Computed values

Task: estimate the r2SCAN+rVV10 with HSE06 band edges result for ML α-In2Se3 (octahedral In down)/TaS2 (remark: this method failed a lab check: a barrier's change between two contacts, against spectra).
Answer: electron barrier 0.656 eV and hole barrier 0.882 eV